β-Si3N4(0001) with 6.0 NH2 and 6.0 NH per nm², reaction N-H* + Hf(NEtMe)4 → N-Hf(NEtMe)3* + HNEtMe (first ligand exchange), 1.50 nm² cell; r2SCAN+rVV10; bond distance of the new Hf-N bond in the product state: 2.06 Å